DFT results

At the HSE06 level, SrAg₂ZrS₄ (space group Cmm2, no. 35) shows a calculated VBM–CBM gap of 1.97 eV.
According to PBE, Sr₂TiSnO₆ (space group I4/m, no. 87) (at a pressure of 2 GPa) (remark: without LO-TO splitting) has a highest optical phonon frequency at Γ of 767 1/cm.
According to revPBE, CsH₂SbO₄ (space group P2₁, no. 4) (-2.25% (001) biaxial strain) has a strain energy of 2.011 meV atom⁻¹ and a ⟨σ_∥⟩ (tension positive) of -0.770 GPa.
At the PBEsol level, CaMgCuO₃ (space group Imm2, no. 44) shows a d_max from Cu to its first coordination shell of 1.951 Å.
According to PBEsol, CdBe₂N₂ (space group P3̄m1, no. 164) (fixed MgBe₂N₂ cell) has a static ε_r of 13.4.
According to PBEsol, VMoN₂ (space group P6₃/mmc, no. 194) (P3̄m1 atomic arrangement with 25% mixed pairs) has a mass per unit volume of 7.909 g cm⁻³ and a mean nearest-neighbour distance of 2.097 Å.
At the r2SCAN level, Bi2S3 (space group R-3m) shows a mass per unit volume of 6.964 g cm⁻³, a mean nearest-neighbour distance of 2.753 Å, a lattice constant a of 3.948 Å, a cell parameter along the c axis of 27.24 Å and a mean distance d_avg of the 6 nearest atoms from the S site of 2.765 Å. As measured, Bi2S3 (bismuthinite, Pnma) has a density of 6.8 g/cm³.
At the vdW-DF-cx level, In₂PSb (space group R3m, no. 160) (-0.75% uniaxial deformation along [0001]) shows a N(E) within ~0.2 eV of E_F of 0.048 states/eV per atom, a strain energy of 0.406 meV atom⁻¹ and a uniaxial normal stress (compression negative) of -0.577 GPa.